{"compound": "one Se atom on a suspended h-BN monolayer with a N-centred tetravacancy (the N and its three nearest neighbours removed)", "method": "rev-vdW-DF2 on r²SCAN+rVV10 geometries", "remark": "barely checked against measurements; bonds of the sheet break open", "deepest-site energy referenced to an adatom on the defect-free sheet [eV]": -4.39}
{"compound": "beta-Ga2O3", "system": "C–vacancy defect pair (C_O–Va_O), on the O site with 3 Ga neighbours at a mean 1.91 Å and the O site with 4 Ga neighbours at a mean 2.01 Å, net spin 0 μB at charge 0 and 1 μB at charge -1", "method": "r²SCAN", "remark": "one charge is never the lowest (negative U); the host also self-traps holes; such energies were too low in their lab check", "vertical photoluminescence energy for hole capture at charge -1 [eV]": 1.35}